DFT (r2SCAN) run on monoclinic HfO2 in P21/c, Si on Hf's site next to a vacancy of O, on the O site with 3 Hf neighbours at a mean 2.08 Å, net spin 1 μB at charge +1 and 0 μB at charge 0, in a metastable form at charge +1 (remark: one charge is never the lowest (negative U); such values missed their lab check) finished: ΔE_rel at q = +1, initial geometry q = 0 = 1.37 eV, S (q = +1, from the q = 0 geometry) = 42, effective phonon energy ħΩ in charge state +1, along the +1/0 configuration coordinate = 29 meV, ΔE_rel at q = 0, initial geometry q = +1 = 1.35 eV, S (q = 0, from the q = +1 geometry) = 36, effective phonon energy ħΩ in charge state 0, along the +1/0 configuration coordinate = 33 meV